## Fr2NaNpCl6 [Fm-3m]
r²SCAN+U results
electron occupation of the 6d subshell per neptunium atom: 1.7
electron occupation of the 5f subshell per neptunium atom: 4.2
centroid of the occupied Np 5f PDOS (E$_{VBM}$ = 0): -0.32 eV
electron occupation of the 3p subshell per chlorine atom: 5.6
centroid of the occupied Cl 3p PDOS (E$_{VBM}$ = 0): -3.18 eV